DFT results

Q: What does Boltzmann equation in r2SCAN give for Mg4ZrN4 in Cmcm (temperature: 300)?
A: The average κ_L at 300 K (BTE, r2SCAN) is 19.06 W/m·K, the lattice contribution to the thermal conductivity along the least conducting axis at 300 K, calculated by solving the BTE with the r²SCAN functional is 16.35 W/m·K, the κ_L anisotropy (max/min) at 300 K from the r²SCAN phonon BTE is 1.34, the r2SCAN average phonon linewidth-to-frequency ratio at 300 K is 1.0 % and the fraction of the phonon thermal conductivity carried by interband tunneling at 300 K (r2SCAN BTE) is 2.35 %.

Task: estimate the r2SCAN meta-GGA result for h-HfRuP.
Answer: volume per atom 14.9 Å^3/atom

Task: estimate the r2SCAN+DMFT at 600 K, paramagnetic result for Cu3MoO6 in Pa-3 (double counting: following, kelvin: 600).
Answer: largest long-lived local moment along one axis in paramagnetic DMFT 0.85 μB and largest unscreened (instantaneous) local moment along one axis within DMFT 0.94 μB

Q: What does Boltzmann transport at a constant relaxation time (r2SCAN's bands fitted to HSE06's, with spin-orbit coupling) give for Zn2TiGeN4 in I-4 (temperature: 600, bands: hse06, doping: 21)?
A: The Seebeck coefficient at 600 K and a hole concentration of 10²¹ cm⁻³ in the constant relaxation time approximation is 222 μV/K, the hole transport effective mass at 600 K and a carrier density of 10²¹ cm⁻³ is 3.17 mₑ, the Fermi surface complexity factor at a hole concentration of 10²¹ cm⁻³ and 600 K is 2.5, the p-type power factor maximised over carrier concentration at 600 K for a 10 fs scattering time is 43.8 μW/(cm K²), the p-type PF_max (best axis, 600 K, τ = 10 fs) is 45.9 μW/(cm K²) and the p-type PF_best/PF_worst at 600 K and the optimal doping for the best axis is 1.1.

Q: What does HSE06 hybrid DFT give for Zn4In2As3I5 in Pmm2?
A: The calculated smallest direct band-gap energy E_g,dir is 1.20 eV.

Q: What does r2SCAN meta-GGA give for ErIrH6 in R-3m?
A: The volume per atom is 8.1 Å^3/atom.

Task: estimate the r2SCAN meta-GGA result for GaAlO3 in R-3.
Answer: formation energy -2.68 eV/atom

Task: estimate the HSE06 hybrid DFT result for CdZn2As2 in I41/acd.
Answer: calculated smallest direct band-gap energy E_g,dir 0.70 eV